Calculated properties

Crystal	Space group	System	Theory	Remark	Result
gas-phase EI fragmentation pathway GeH(NH2)2 + e⁻ → Ge(NH2)2 + H⁺ + 2e⁻	-	-	B2GP-PLYP-D3(BJ)//ωB97X-D3(BJ)	not checked against measurements	thermochemical onset at 0 K 14.69 eV
amorphous InZnO_x (In/Zn = 1/2)	-	nearest metal to an H on metal at interstitial H (charge -1)	DFT (r2SCAN)	such values missed their lab check; a learned potential made the glass; some sites may ionize in a larger cell; some sites aren't minima in HSE06; some sites include a lasting rearrangement of the glass; most sites probably have a lower form	site-averaged magnitude of the ⁶⁷Zn NMR quadrupolar coupling C_Q (7 such Zn sites) 20.4 MHz; unsigned ⁶⁷Zn QCC (C_Q), min. over 7 Zn sites 16.0 MHz; 7-site maximum of the magnitude of C_Q = eQV_zz/h for Zn-67 where the atom in question is Zn 28.4 MHz; standard deviation (1σ) of the magnitude of the ⁶⁷Zn quadrupolar coupling constant C_Q over 7 Zn sites 4.3 MHz
a-TiO2 with an OH site density of 4.1 sites/nm²	-	reaction O-H* + HfCp(OMe)3 → O-Hf(C5H5)(OMe)2* + MeOH (HfCp(OMe)3 = (cyclopentadienyl)trimethoxohafnium), 1.46 nm² slab cell, gas phase at 10 Pa	transition-state theory on HSE06-D3(BJ)//r2SCAN+rVV10	r2SCAN+rVV10 missed its lab check on sticking probabilities; one patch of a glass that a learned potential made; with estimated vibrations	Arrhenius activation energy of the reaction from the adsorbed state at 250 °C 0.33 eV; log10 of the first-order rate constant for reaction of the adsorbed species, in s⁻¹, at 250 °C 9.5; log10 of the reverse rate constant in s⁻¹ at 250 °C 7.7; log10 of the fraction of impinging molecules that react at 250 °C 0.0
otherwise H-terminated Si(110)	-	reaction Cl* + H* → HCl(g) (recombinative desorption) at two bonded surface atoms (Ge-Cl and Ge-H), cell cross-section 1.25 nm² parallel to the surface	RPBE//r2SCAN+rVV10	not checked against measurements	reaction energy including product desorption 1.44 eV; ΔE_rxn (adsorbed products, before desorption) 1.55 eV; energy cost of desorbing the gaseous product from the surface -0.11 eV
vacuum-separated HfO2 (111) slab containing 5 cation layers and constructed from the monoclinic structure (space group P21/c)	-	double-sided H2O adsorption, 4 per side per 49 Å² cell	PBEsol on r2SCAN+rVV10 geometries	not checked against measurements; sensitive to the arrangement of H	absolute vacuum-level difference between the two surfaces 0.00 eV
supported Cu_4 cluster on bare TiC(100)	-	most stable of the structures adsorbed flat	r2SCAN+rVV10	-	minimum Cu–Cu distance within the cluster 2.38 Å; minimum distance to surface C atoms 1.91 Å; qB(cluster) 0.30 e; Hirshfeld-partitioned net spin moment on the supported cluster 0.0 μB; cluster–support adhesion energy, E_adh (gas-phase cluster fixed in the adsorbed geometry as reference, positive for binding) 7.49 eV
amorphous InGaZnO4 with a low mass density of 5.24 g cm⁻³	-	O atom (bonded to 2 In and 2 Zn; 3.20 Å from the defect) at an O vacancy (charge +2; the missing O was bonded to 2 In and 1 Zn; nearest metals In at 2.0 Å, In at 2.1 Å, Zn at 2.3 Å, Ga at 3.1 Å and Zn at 3.2 Å)	DFT (r2SCAN)	such values missed their lab check; a learned potential made the glass; includes a lasting rearrangement of the glass; the sign means little, as η is near 1	nuclear quadrupole coupling constant C_Q of ¹⁷O -1.65 MHz; ηQ 0.96
C	No. 227	substitutional Pd impurity, q = -1, 3 unpaired spins	hybrid DFT (HSE06)	its small supercell probably lowers the symmetry; from a small supercell, whose images affect the defect strongly	interatomic separation r(Pd-C) for the 4 C atoms closest to Pd 1.86 Å; spring constant along the Pd–C axis for each of the 4 nearest C atoms 26.6 eV/Å²
N dopant at the O site of amorphous In-Zn-O with cation ratio In:Zn = 1:3	-	-	HISS	a learned potential made the glass; not checked against measurements, and a related check on crystals missed; a single hole may be bound too weakly	standard deviation over sites of the effective correlation energy U 0.39 eV
O at the coincidence interface of Ir(111) with Ti-terminated TiN(111)	-	substituting for Ir on the interface plane, one solute atom per 1.02 nm², matched at 16:13 surface cells, rotated by 13.9°, TiN strained by 0.8% and 0.8%	DFT (r2SCAN)	not checked against measurements; an idealized interface, with no sites tried inside the TiN; the solute relaxes over 1 Å off that site	energy change on moving the solute from a substitutional site in bulk Ir to the segregation site -2.75 eV
the gas-phase reaction ReEt(CO)5 → ReEt(CO)4 + CO	-	-	r2SCAN-D4//PBE0-D3(BJ)	not checked against measurements	bond dissociation enthalpy (BDE) at 298 K 132.1 kJ mol⁻¹
P on N's site in free-standing monolayer h-BN	-	-	rev-vdW-DF2	-	favoured charge state q for EF in the middle of the gap 0.00 e